Computed values

compound  system  method  remark  intrinsic-atomic-orbital (IAO) charge of Ga (ground state) [e]
amorphous Al2O3 film on amorphous InGaZnO4  Ga atom (bonded to 4 O at 1.80 to 1.89 Å; 1.2 Å from the defect's centre; 0.8 Å into the amorphous InGaZnO4 from the interface) at an O vacancy with added 2 H (charge +4; 1.9 Å into the amorphous InGaZnO4 from the interface) in a stack  HSE06 hybrid DFT  one small model of the interface; includes a wider rearrangement of the stack; atoms move off their sites; the passivant doesn't stay bonded at the defect  1.19
overlayer of Al2O3 on (001)-oriented GaAs terminated by gallium atoms  Ga atom (bonded to 1 O at 1.82 Å and 2 As at 2.37 to 2.38 Å; 0.0 Å from the defect's centre; 0.9 Å into the GaAs from the interface) at a Ga dangling bond (backed by two As and one O) (charge +1; 0.9 Å into the GaAs from the interface) in a stack  HSE06 hybrid DFT  one small model of the interface  0.59
amorphous HfO2 film on amorphous InGaZn4O7  Ga atom (bonded to 3 O at 1.92 to 1.99 Å and 1 Hf at 3.13 Å; 1.5 Å from the defect's centre; 0.5 Å into the amorphous InGaZn4O7 from the interface) at an O vacancy (charge 0; 0.6 Å into the amorphous InGaZn4O7 from the interface) in a stack  HSE06 hybrid DFT  one small model of the interface  0.23